DFT results

When BeZn4Te5 (space group R3m) is calculated with r2SCAN+D3(BJ)-ATM, the formation energy is -0.5 eV/atom.